Simulation summary

NbSeS [Pm] by RPA@r²SCAN (remark: doubtful: the cell and its end members may not have kept one structure) -> excess enthalpy over a mechanical mixture of R3m NbSe₂ and R3m NbS₂ 3.553 meV/atom